Ga₄Au₃NiCa₂ [#115], +1.2% isotropic strain within the (100) plane
functional: HSE06
remark: doubtful
strain energy: 1.436 meV per atom

Mo₁₀B₄AsP [#97], uniaxially strained by +2% along [100]
functional: PET-OMAD-S (machine-learned potential)
strain energy: 3.771 meV per atom
uniaxial stress (tension positive): 5.016 GPa